DFT results

Calculations on one Kr atom on free-standing graphene with a ten-atom hole (two fused rings) whose 8 rim atoms each carry one H with r²SCAN+rVV10 yield a zero-point energy correction at the permeation transition state relative to the free gas of 0.013 eV.
Calculations on the gas-phase reaction B(NEt2)3 + H2O → B(NEt2)2(OH) + HNEt2 with r²SCAN-D4//PBE0-D3(BJ) (remark: not checked against measurements) yield a molar enthalpy of reaction, Δ_rH_m, at 298 K of -34.8 kJ mol⁻¹.
With HISS, we obtain for a carbon divacancy in 4H-SiC (both on k sites of C, spin moment 0 μB in charge state 0 and 1 μB in charge state -1) (remark: such barriers missed their lab check, and real ones can be far lower) a Marcus barrier for electron capture in charge state 0 of 0.09 eV and a ΔEb for h⁺ capture (Marcus), initial charge state -1 of 2.35 eV.
With ωB97X-D3(BJ), we obtain for the gas-phase reaction Mo(MeCp)(CO)2(NO) + Si(NH2)4 → Mo(NH2)(CO)2(NO) + Si(NH2)3(cyclo[C(CH3)CHCHCHCH]) (second reactant: a molecular model of an amino group; surface modeled: silicon nitride) a reacting Mo-C bond length in reactant 1 of 2.33 angstrom, a Mayer bond order in reactant 1 of the Mo–C bond involved in the reaction of 1.75, a first reactant's Hirshfeld charge on molybdenum of 0.35 e, a bond distance d(Si–N) (reactant 2, reacting bond) of 1.72 angstrom, a Si-N Mayer BO (reacting bond, reactant 2) of 1.18 and a Si Hirshfeld charge (reactant 2) of 0.46 e.
Calculations on the gas-phase reaction Nb(O)Et3 → Nb(O)Et2 + Et with a collision-limit estimate on r²SCAN-D4//PBE0-D3(BJ) (remark: not checked against measurements) yield a log₁₀ of the upper-bound high-pressure-limit rate coefficient in s⁻¹ at 200 °C of -8.2, a log₁₀ of the upper-bound high-pressure-limit rate coefficient in s⁻¹ at 300 °C of -3.5 and a log₁₀ of the upper-bound high-pressure-limit rate coefficient in s⁻¹ at 400 °C of -0.2.
With transition-state theory on rev-vdW-DF2//r²SCAN+rVV10, we obtain for TiCl4 adsorbed on a full inhibitor layer of acetylacetone (enol) (bound by Hacac → C5H7O2* + ½ H2; 3.4 per nm²), less one molecule per cell, on pristine TiN(100) (1.78 nm² supercell, gas pressure 10 Pa) (remark: not checked against measurements; it binds more strongly between the inhibitors; the adsorbed precursor is ionized, so this holds only at about one per cell; with estimated vibrations) a log10 θ_mol,eq (fractional, non-reactive) at 250 °C of -5.6.
Calculations on the band of the O-H stretch of OH bonded to Si (2 modes per cell) at the reacting site before the step O-H* + Si(nPr)(OMe)3 → O-Si(nPr)(OMe)2* + MeOH on amorphous SiO2 with 4.1 OH per nm² (1.5 nm² cell) with r²SCAN+rVV10 (remark: one small patch, and a learned potential made the glass) yield an average length of the stretching bonds of 0.959 angstrom and a longitudinal interatomic force constant (Cartesian IFC) of the bond of 50.8 eV/Å².
Calculations on (0001)-oriented wurtzite AlN between short-circuited nitrogen-terminated VN(111) electrodes (sharp-interface monodomain model, 8 cation planes, VN (NaCl prototype, Fm-3m) strained to the film's in-plane cell) with PBEsol on r²SCAN+rVV10 geometries (remark: not checked against measurements; the electrode is strained by up to 5.6%; an electrode reconstructed) yield an electric field in the film perpendicular to the interfaces (positive in the polarisation direction) of 2.7 MV/cm.
Calculations on the Σ3 (0001) twin boundary in corundum Al2O3 with r²SCAN (remark: not checked against measurements) yield an EGB of 0.724 J m-2 and an excess volume per unit area of 0.07 angstrom.
With PBEsol, we obtain for C on N's site next to a vacancy of N in wurtzite AlN [P63mc] (in the lowest form on its migration path) (remark: a rival form or path lies close; not checked against measurements) a lowest principal value of the force dipole tensor at defect charge q = +2, Fermi level at the top of the valence band (positive when it dilates the crystal) of 9.8 eV, a middle of the three eigenvalues of the elastic dipole P, charge state q = +2, Fermi level pinned at the VBM, P > 0 for expansion of 10.1 eV and a highest principal component of the elastic dipole tensor, P_max (charge state +2, Fermi level at the valence band maximum, positive for expansion of the host) of 22.2 eV.
Calculations on gaseous GeH2(NMe2)2⁺ (doublet, cation of: bis(dimethylamino)germane) with ωB97X-D3(BJ) yield a lowest integrated Hirshfeld spin density on a dimethylamido (NMe2) ligand of -0.01 and a highest dimethylamido-group spin population (Hirshfeld) of 0.95.
Calculations on an O atom (bonded to 2 Ga and 1 Zn; 3.29 Å from the defect) at interstitial H (charge -1; as a hydroxyl; nearest metals Ga at 2.4 Å, Zn at 2.6 Å, In at 2.8 Å, In at 2.9 Å and Ga at 3.2 Å) in amorphous In-Ga-Zn oxide (In:Ga:Zn = 1:4:1) with HSE06 on r²SCAN geometries (remark: such values missed their lab check; a learned potential made the glass; metals trap two of the electrons, and in HSE06 such forms are almost never as stable as charge +1) yield an electric quadrupole coupling constant C_Q of the O-17 nucleus of 4.87 MHz.
Calculations on an O atom (bonded to 2 Si at 1.64 Å with an angle of 157°; 1.6 Å from the defect's centre; 0.2 Å into the Si from the interface) at a Si dangling bond (backed by two Si and one O) (charge 0; spin moment 1 μB; 0.6 Å into the Si from the interface) in a stack of HfO2 on Si(001) with r²SCAN ΔSCF on HSE06 geometries (remark: atoms' shifts narrowly missed their lab check; one small model of the interface; the mean of any spin-split line; includes this model's interface dipole) yield an O 1s BE shift (reference: mean peak position inside the amorphous HfO2, defect absent) of 0.62 eV.
Calculations on the reaction CH3N(CH2)CHO* → CH3NCHO* + CH2* on Cu(111) with rev-vdW-DF2 (remark: this method missed its lab check) yield a barrier height from the adsorbed reactant to the transition state of 1.22 eV.
Calculations on the gas-phase dissociation HfEtCl3 → HfEtCl2 + Cl with ωB97M-V//ωB97X-D3(BJ) (remark: not checked against measurements) yield an energy required to break the bond at T = 0 K of 5.46 eV.
Calculations on the aqueous cleavage of the Si-N bond of SiH2(NH2)-NHSiH3 (a cluster model of hydrogen-rich nitride or polysilazane) by OH⁻ (3 further explicit waters, etchant at 1 mol/L, an alternative to the lowest path found, associative path) with ωB97M-V/SMD//B3LYP-D4 (remark: this method missed its lab check; ωB97M-V's Si-N barriers are far below those from measured etch rates) yield a largest free energy barrier at 25 °C measured from the reactants or any preceding minimum of 49.7 kJ mol⁻¹.
Calculations on an Al atom inserted into amorphous TiO2 (q = +3 e, averaged over the simulation cells) with r²SCAN+rVV10 on r²SCAN geometries (remark: not checked against measurements; a learned potential made the glass) yield an Em for migration 10 Å away from the lowest-energy site of 2.20 eV.
Calculations on the etch reaction ScF3(s) + 3 HCOOH(g) → Sc(HCOO)3(g) + 3 HF(g) of ScF3(s) [Pm-3m] with HSE06-D3(BJ)//r²SCAN+rVV10 (remark: only r2SCAN+rVV10 has a lab check's verdict) yield an overall reaction energy per atom removed of 3.33 eV.
With r²SCAN, we obtain for an O atom (bonded to 3 In and 1 Zn; 2.86 Å from the defect) at interstitial H (charge -1; as H on metal; nearest metals Zn at 1.6 Å, Zn at 1.7 Å, In at 3.0 Å, Zn at 3.3 Å and In at 3.4 Å) in amorphous In-Zn oxide (In:Zn = 2:1) (remark: such values missed their lab check; a learned potential made the glass; usually not the lowest form at this charge) an electric quadrupole coupling constant C_Q of the O-17 nucleus of -1.21 MHz and a ηQ of 0.75.
With ωB97X-D3(BJ), we obtain for gaseous FeCl(CO)3⁻ (triplet, anion of: tricarbonylchloroiron) a ZPE correction of 0.668 eV, a lowest harmonic frequency of 59 cm⁻¹ and a maximum harmonic wavenumber ν̃_max of 2087 cm⁻¹.
Calculations on the reaction N-H* + Si2H6 → N-SiH2(SiH3)* + H2 on amorphous Si2N2O functionalized with NH2 at 1.7/nm², OH at 3.4/nm² and NH at 3.4/nm² (1.18 nm² supercell) with r²SCAN+rVV10 (remark: not checked against measurements; its edge-sharing tetrahedra may be unusually reactive; one patch of a glass that a learned potential made; the slab has a lower form) yield a reaction energy before product desorption, relative to the separated reactants of -0.43 eV and an overall reaction energy, separated reactants to separated products of -0.44 eV.
Calculations on the reaction Ir(cod)* → Ir(cyclo[CH2CH2CHCHCH2CHCHCH])* + H* on Al/Ir-terminated IrAl(110) (cod: 1,5-cyclooctadiene) with harmonic transition-state theory on r²SCAN+rVV10//rev-vdW-DF2 (remark: the same calculation in rev-vdW-DF2 missed its lab check on barriers) yield a log10 k_fwd (s⁻¹) at 200 °C of 2.8, a log10 k_fwd (s⁻¹) at 300 °C of 4.5, a log10 k_fwd (s⁻¹) at 400 °C of 5.7 and a log10 kb (s⁻¹ per site, unit coverages) at 300 °C of 3.4.
With rev-vdW-DF2, we obtain for an ordered monolayer of the amine C6H7N (R-NH2 → RNH2*, R = phenyl) on pristine anatase TiO2(101) (2.58 molecules/nm², 1 per cell) (remark: this kind of calculation missed its lab check) a monolayer thickness (top atom of the uncoated surface to top atom of the molecules, excluding H) of 3.5 angstrom.
Calculations on Zr on the Mg site in MgO (charge state +2) with HSE06 yield an isotropic on-site force constant of Zr of 28.4 eV/Å².